Crystal & Case & Functional & Remark & Result \\
\hline
gas-phase reaction Rh(acac)(chd) + H2 → RhH(chd) + Hacac & acac: acetylacetonato, chd: 1,3-cyclohexadiene & r2SCAN-D4//PBE0-D3(BJ) & not checked against measurements & heat of reaction at 298 K (ΔH, negative if exothermic) 182.1 kJ/mol \\
gas-phase reaction Hf(CH3O)3Cp + Si(NH2)4 → Hf(CH3O)3(NH2) + Si(NH2)3(cyclo[CHCHCHCHCH]) & second reactant: a molecular model of an amino group; surface modeled: silicon nitride & ωB97M-V//ωB97X-D3(BJ) & not checked against measurements & heat of reaction ΔH at 298 K 129.4 kJ/mol; reaction Gibbs free energy (T = 100 °C, p = 1 bar) 110.2 kJ/mol; reaction Gibbs free energy (T = 200 °C, p = 1 bar) 105.7 kJ/mol; reaction Gibbs free energy (T = 300 °C, p = 1 bar) 101.3 kJ/mol; reaction Gibbs free energy (T = 400 °C, p = 1 bar) 96.9 kJ/mol \\
the gas-phase ligand exchange Ir(MeCp)(chd) + AlCl3 → Ir(chd)Cl + Al(MeCp)Cl2 & chd: 1,3-cyclohexadiene & r2SCAN-D4//ωB97X-D3(BJ) & not checked against measurements & heat of reaction ΔH at 298 K 136.0 kJ/mol \\
the gas-phase reaction MoO2Br2 + B(OH)(OSiH3)2 → MoO2(OB(OSiH3)2)Br + HBr & second reactant: a molecular model of boron's hydroxyl; surface modeled: silica & PW6B95-D3(BJ)//ωB97X-D3(BJ) & not checked against measurements & heat of reaction ΔH at 298 K 25.2 kJ/mol \\
gas-phase reaction vtms → SiH(CH3)3 + C2H2 & vtms: vinyltrimethylsilane, SiC5H12 & rev-vdW-DF2//PBE0-D3(BJ) & not checked against measurements & ΔH$_{rxn}$ at 298 K 180.9 kJ/mol \\
the gas-phase reaction BH2(OiPr) → BH + iPrOH & - & PBE0-D3(BJ) & not checked against measurements & heat of reaction at 298 K (ΔH, negative if exothermic) 517.7 kJ/mol; reaction entropy at 298 K and 1 bar 150 J/(mol K) \\
gas-phase reaction Be(OtBu)2 → Be(OH)(OtBu) + Me2C=CH2 & - & CCSD(T)//PBE0-D3(BJ) & not checked against measurements & heat of reaction at 298 K (ΔH, negative if exothermic) 56.8 kJ/mol \\
gas-phase reaction Ta(NEtMe)5 + H2O → Ta(NEtMe)4(OH) + HNEtMe & - & PBE0-D3(BJ) & not checked against measurements & heat of reaction at 298 K (ΔH, negative if exothermic) -49.5 kJ/mol; reaction entropy at 298 K and 1 bar 62 J/(mol K) \\